First-principles data

Task: estimate the r²SCAN result for a Zn atom (bonded to 4 O; 3.41 Å from the defect) at an O vacancy holding two H (charge +2; as one H on metal and a hydroxyl; the missing O was bonded to 2 In and 2 Zn; nearest metals Zn at 1.8 Å, Zn at 2.3 Å, In at 2.5 Å, In at 2.6 Å and Zn at 2.8 Å) in amorphous indium zinc oxide with an atomic In:Zn ratio of 1:3 (remark: not checked against measurements; a learned potential made the glass; without the cell's charged background, about 0.2 eV higher per unit of positive charge; with the core hole its sign may differ).
Answer: initial-state Zn 1s core-level shift (CLS) from the mean Zn binding energy in the defect-free film 0.33 eV and initial-state Zn 1s core-level binding energy shift relative to the same atom in the defect-free structure 0.14 eV

Task: estimate the r²SCAN+rVV10 with spin–orbit coupling result for In on Bi's site in free-standing monolayer BiOCl (remark: such values missed their lab check).
Answer: transition level ε(2+/0) measured from the VBM -0.25 eV, transition level ε(2+/0) measured down from the CBM 3.09 eV, vacuum-aligned ε(+2/0) -7.98 eV, transition level ε(0/2−) measured from the VBM 2.94 eV, transition level ε(0/2−) measured down from the CBM -0.09 eV and vacuum-aligned ε(0/-2) -4.80 eV

Task: estimate the LAK on r²SCAN geometries result for an In atom (bonded to 6 O; 3.60 Å from the defect) at an O vacancy holding one H (charge -1; as H on metal; the missing O was bonded to 2 In and 1 Ga; nearest metals Ga at 2.0 Å, In at 2.7 Å, In at 3.0 Å, In at 3.1 Å and In at 3.4 Å) in amorphous indium gallium zinc oxide with an atomic ratio of In:Ga:Zn = 10:1:1 (remark: such values missed their lab check, which had only other elements; a learned potential made the glass; it may ionize in a larger cell; metals trap two of the electrons, and in HSE06 such forms are almost never as stable as charge +1; includes a lasting rearrangement of the glass).
Answer: QCC C_Q for In-115 -205 MHz

Q: What does PBE0-D3(BJ)//ωB97X-D3(BJ) give for neutral loss of SiCl3 on electron ionization of gaseous Ti(SiCl3)Cl3 (products: TiCl3⁺ + SiCl3 + 2 e⁻) (remark: not checked against measurements)?
A: The thermochemical reaction threshold ΔE(0 K) is 10.66 eV.

Task: estimate the one-shot HSE06 on r²SCAN+rVV10 orbitals and geometries result for a free-standing (010) film of 6 cation layers cut from monoclinic (P21/c) ZrO2 (with 1 H2O taken up on each face per 27 Å² cell) (remark: not checked against measurements; sensitive to the arrangement of H; the k-mesh can miss a band edge).
Answer: χ (from bulk CBM, face with higher E_vac) 2.52 eV and EA (bulk band edge, lower-vacuum-level surface) 2.25 eV

Q: What does HSE06 on r²SCAN+rVV10 geometries give for wurtzite AlN doped with 8.33% In on the cation sites ((0001) film, -2% biaxial strain, Al44In4N48 SQS cell, homogeneous polarization switching via the h-BN-like structure) (remark: not checked against measurements)?
A: The barrier height for polarization switching is 634.0 meV per formula unit.

Q: What does r²SCAN with semicore states give for an O atom (bonded to 3 In at 2.06 to 2.12 Å) in amorphous indium gallium zinc oxide with an atomic ratio of In:Ga:Zn = 4:2:3 (melt-quench model no. 4, without defects) (remark: such values missed their lab check; a learned potential made the glass)?
A: The ¹⁷O QCC (C_Q) is 5.23 MHz.

Q: What does GGA-PBEsol give for hexagonal strontium nickel germanide SrNi2Ge (P63/mmc) (remark: not checked against measurements)?
A: The spin-summed Fermi surface area is 29.2 Å⁻², the average Fermi velocity is 6.13 ×10⁵ m/s and the N(EF) is 0.574 states/(eV atom).

Q: What does LAK on r²SCAN geometries give for an O atom (bonded to 3 Zn; 3.30 Å from the defect) at an O vacancy holding one H (charge -1; as H on metal; the missing O was bonded to 1 Ga and 2 Zn; nearest metals Zn at 1.6 Å, Ga at 1.7 Å, Zn at 2.1 Å, Zn at 2.8 Å and Zn at 3.7 Å) in low-density a-InGaZnO4 model with ρ = 5.24 g·cm⁻³ (remark: such values missed their lab check; a learned potential made the glass; it may ionize in a larger cell; metals trap two of the electrons, and in HSE06 such forms are almost never as stable as charge +1)?
A: The ¹⁷O QCC (C_Q) is 3.74 MHz.

Task: estimate the r²SCAN result for Na incorporated on the Ga sublattice in gallium nitride GaN (μ_tot(q = 0) = 2 μB, μ_tot(q = -1) = 1 μB) (remark: such values missed their lab check).
Answer: luminescence band width at 0 K for capture of an electron by the defect with charge 0 0.30 eV

Q: What does r²SCAN+rVV10 give for one Al atom on free-standing single-layer h-BN with one missing B atom, under 2% biaxial tensile strain (relaxed adsorbed position, 71 atoms per periodic cell of the sheet)?
A: The energy of the highest occupied state referenced to the atom-side vacuum level is -6.03 eV and the lowest unoccupied molecular orbital (LUMO) energy with respect to the vacuum on the atom's side of the sheet is -0.97 eV.

Task: estimate the RPBE//r²SCAN+rVV10 result for the reaction S(surface) + 1/2 Cl2(g) → Cl(surface) + 1/2 S2(g) on monolayer MoS2, after replacing 5.7 S per nm² by Cl (1.40 nm² cell) (remark: not checked against measurements; a rebuilt layer, which a real surface needn't reach).
Answer: mean energy change of the reaction on going from zero to this coverage 1.53 eV

Task: estimate the HSE result for a Nb interstitial defect in Si (charge 0, spin 1/2, about C3v symmetry, nucleus: Si with 4 Si at 2.35 to 2.36 Å, 6.09 Å from the atom with the most spin, mean of 6 alike) (remark: sensitive to the k-mesh).
Answer: local spin population from Voronoi analysis 0.005 electrons, net s-electron spin within the atom's projector augmented-wave sphere 0.001 electrons and net p-electron spin within the atom's projector augmented-wave sphere 0.001 electrons

Q: What does HSE06+D3(BJ)//r²SCAN+rVV10 give for a 6-atom Mn cluster on bare monoclinic HfO2(-111) (lowest form found, unreacted with the surface) (remark: the same calculation in r2SCAN+rVV10 missed its lab check; the flat form isn't level)?
A: The average energy per atom needed to remove all atoms of the cluster from the surface to vacuum as free atoms is 1.81 eV and the energy cost of dividing into two surface-bound clusters with 4 and 2 atoms is 1.07 eV.

Task: estimate the HSE06-D3(BJ)//r²SCAN+rVV10 result for the reaction H* + H* → H2(g) (recombinative desorption) with one atom from each of two neighbouring top atoms that aren't dimerised (SiH-H and SiH-H) on H-covered Ge(001)-2×1, with its top layer of Si (2.56 nm² supercell) (remark: r2SCAN+rVV10 missed its lab check on barriers; a lower path may exist).
Answer: activation barrier 2.69 eV and reverse reaction barrier relative to the adsorbed product state 2.44 eV

Task: estimate the HISS result for interstitial Si in β-Si3N4 (P63/m) (net spin 1 μB at charge -1 and 0 μB at charge -2) (remark: such values missed their lab check).
Answer: vertical emission energy for radiative electron capture at charge state -1 0.39 eV, vertical excitation energy from the defect level to the CBM, initial charge state -2 3.03 eV, vertical PL energy, valence band hole captured by the defect at q = -2 3.59 eV and vertical photoionization energy for hole emission from charge state -1 6.24 eV